With optB88-vdW, we obtain for Ge2HfO8Ti (Imm2) ((001) biaxial strain, ε = -0.75%) a computed band gap E_g of 1.59 eV.
Calculations on Al2As3Ga4Sb3 (P3m1) ((0001) biaxial strain, ε = -3%) with GGA-PBEsol yield a computed band gap E_g of 0.00 eV.
Calculations on Cd3AlGa2Bi3Te3 (Cm) (Cm order with 56% unlike pairs) with LDA yield a computed band gap E_g of 0.00 eV.
With PBEsol+SOC, we obtain for Au3BaSi (P4/nmm) a computed band gap E_g of 0.00 eV.
With LDA, we obtain for CF2OS (P21/c) (-2.25% (010) biaxial strain, out-of-plane dimension fixed) a computed band gap E_g of 3.28 eV.
Calculations on C6H4BCl3N2Se (C2/m) with HSE06+D3(BJ) yield a computed band gap E_g of 2.48 eV.
Calculations on AlCuSTe (P1) with r²SCAN yield a computed band gap E_g of 0.36 eV.
With N12-SX, we obtain for CdHg3Mg4S2Se6 (Cm) (uniaxial [010] strain of +2%) a computed band gap E_g of 1.12 eV.
With BLYP, we obtain for In3Ru (P42/mnm) ((110) biaxial strain, ε = +1.5%) a computed band gap E_g of 0.23 eV.
Calculations on MgBeSe2 (I-42d) with HSE yield a computed band gap E_g of 3.68 eV.
Calculations on BrCuINa (P3m1) with QSGW yield a computed band gap E_g of 4.32 eV.
Calculations on niobium disulfide (R-3m) (uniaxial [11-20] strain of -2%) with HSE06+D3(BJ) yield a computed band gap E_g of 0.00 eV. Experimentally, unstrained NbS2 (phase not stated) has a band gap of 0 eV (a metal, no gap).
Calculations on Co2CrNPd (P4/mmm) (uniaxial [001] strain of +0.8%) with r²SCAN yield a computed band gap E_g of 0.00 eV.
With HSE, we obtain for CsH2O8P2Sc (P21/c) (uniaxial [100] strain of +4.5%) a computed band gap E_g of 6.85 eV.
Calculations on Br3Ge (R-3) with GW (G0W0@r2SCAN) yield a computed band gap E_g of 5.42 eV.
With LAK, we obtain for CuAu-type GaInP2 a computed band gap E_g of 1.63 eV. Experimentally, Ga0.5In0.5P (alloy, F-43m) has a band gap of 1.92 eV (298 K, totally disordered alloy, near 1:1 Ga:In).
Calculations on Fe2MnPd (Fm-3m) (at 15 gigapascals) with HSE yield a computed band gap E_g of 0.00 eV.
Calculations on Ag4CuZn4 (I4/mmm) (fixed AuAg4Zn4 cell) with HISS yield a computed band gap E_g of 0.00 eV.
Calculations on S6Se4Sn3Ta2 (P3m1) (at 1 gigapascals) with OFR2 yield a computed band gap E_g of 0.00 eV.
With MS2, we obtain for HgInPd10Se2 (I4/mmm) a computed band gap E_g of 0.00 eV.
With MN12-SX, we obtain for Br3FH2Y2 (P3m1) a computed band gap E_g of 4.76 eV.
Calculations on HfPtVS6 (P-31m) with HSE06+D3(BJ) yield a computed band gap E_g of 0.00 eV.
With HSE, we obtain for AlGd3O (P-4m2) (at 3 gigapascals) a computed band gap E_g of 0.00 eV.
With GGA-PBEsol, we obtain for Hg2STe (P1) (uniaxial [100] strain of +3.6%) a computed band gap E_g of 0.70 eV.